Simulation summary

crystal & space group & case & functional & volume per atom [Å3/atom] \\
\hline
LaYNb2O8 & C2 & +4.5% biaxial strain in the (010) plane & PBEsol & 13.5 \\